Simulation summary

compound & symmetry & functional & DOS near E$_{F}$ (about ±0.4 eV) [states/eV per atom] \\
\hline
Ni$_{6}$BSn$_{2}$ & Fm$\bar{3}$m, No. 225 & MGGAC & 0.550 \\